First-principles data

Q: What does r2SCAN meta-GGA give for N at the O position in tetragonal hafnia?
A: The d_min(N–O), q = +2 is 1.40 Å and the distance of the N atom from the lattice site, charge +2 is 1.26 Å.

Q: What does HSE06 hybrid DFT give for an interstitial N atom in HZO (space group Cmmm, orthorhombic)?
A: The d_min(N–O), q = +3 is 1.25 Å, the d_min(N–O), q = +2 is 1.35 Å, the d_min(N–O), q = +1 is 1.26 Å, the d_min(N–O), q = 0 is 1.35 Å, the d_min(N–O), q = -1 is 1.50 Å and the d_min(N–Hf), q = -3 is 2.13 Å.